DFT results

r²SCAN predicts that In4NiCa (Cmcm, #63) has a states at the Fermi level per eV per atom of its element (Ca 3d) of 0.27, a states at the Fermi level per eV per atom of its element (Ni 3d) of 0.37, a states at the Fermi level per eV per atom of its element (In 5s) of 0.063 and a states at the Fermi level per eV per atom of its element (In 5p) of 0.26.

r²SCAN predicts that Bi2RhZr4 (I4/mcm, #140) has a states at the Fermi level per eV per atom of its element (Zr 4d) of 0.63, a states at the Fermi level per eV per atom of its element (Rh 4d) of 0.23, a states at the Fermi level per eV per atom of its element (Bi 6s) of 0.003 and a states at the Fermi level per eV per atom of its element (Bi 6p) of 0.055.

r²SCAN gives In4Rh5Fe (P4/mmm, #123) a states at the Fermi level per eV per atom of its element (Fe 3d) of 0.43, a states at the Fermi level per eV per atom of its element (Rh 4d) of 0.40, a states at the Fermi level per eV per atom of its element (In 5s) of 0.020 and a states at the Fermi level per eV per atom of its element (In 5p) of 0.17.

r²SCAN predicts that Pd5MgYSi2 (P4/mmm, #123) has a states at the Fermi level per eV per atom of its element (Y 4d) of 0.13, a states at the Fermi level per eV per atom of its element (Pd 4d) of 0.090 and a states at the Fermi level per eV per atom of its element (Si 3p) of 0.30.

r²SCAN gives Ca3PdGa3 (C2/m) a states at the Fermi level per eV per atom of its element (Ca 3d) of 0.37, a states at the Fermi level per eV per atom of its element (Pd 4d) of 0.20, a states at the Fermi level per eV per atom of its element (Ga 4s) of 0.026 and a states at the Fermi level per eV per atom of its element (Ga 4p) of 0.70.

r²SCAN predicts that CaBe2Ge2-type Ni2CeAs2 has a states at the Fermi level per eV per atom of its element (Ce 5d) of 0.28, a states at the Fermi level per eV per atom of its element (Ce 4f) of 1.39, a states at the Fermi level per eV per atom of its element (Ni 3d) of 0.44, a states at the Fermi level per eV per atom of its element (As 4s) of 0.022 and a states at the Fermi level per eV per atom of its element (As 4p) of 0.22.

r²SCAN gives Sc6As2Te3S (C2/m) a states at the Fermi level per eV per atom of its element (Sc 3d) of 0.77, a states at the Fermi level per eV per atom of its element (As 4s) of 0.005, a states at the Fermi level per eV per atom of its element (As 4p) of 0.043, a states at the Fermi level per eV per atom of its element (Te 5s) of 0.004, a states at the Fermi level per eV per atom of its element (Te 5p) of 0.070 and a states at the Fermi level per eV per atom of its element (S 3p) of 0.032.

r²SCAN predicts that V2RuIr (P21/m) has a states at the Fermi level per eV per atom of its element (V 3d) of 0.77, a states at the Fermi level per eV per atom of its element (Ru 4d) of 0.30 and a states at the Fermi level per eV per atom of its element (Ir 5d) of 0.25.

r²SCAN gives InMgBa (P4/nmm, #129) a states at the Fermi level per eV per atom of its element (Ba 5d) of 0.68, a states at the Fermi level per eV per atom of its element (In 5s) of 0.025 and a states at the Fermi level per eV per atom of its element (In 5p) of 1.07.

r²SCAN predicts that Ga4Ta11 (P2/m, #10) has a states at the Fermi level per eV per atom of its element (Ta 5d) of 0.68, a states at the Fermi level per eV per atom of its element (Ga 4s) of 0.020 and a states at the Fermi level per eV per atom of its element (Ga 4p) of 0.10.

r²SCAN predicts that MgHf2Zr (P4mm) has a states at the Fermi level per eV per atom of its element (Hf 5d) of 0.81 and a states at the Fermi level per eV per atom of its element (Zr 4d) of 1.31.

r²SCAN predicts that IrCaGe2 (Cmcm, #63) has a states at the Fermi level per eV per atom of its element (Ca 3d) of 0.26, a states at the Fermi level per eV per atom of its element (Ir 5d) of 0.47, a states at the Fermi level per eV per atom of its element (Ge 4s) of 0.070 and a states at the Fermi level per eV per atom of its element (Ge 4p) of 0.31.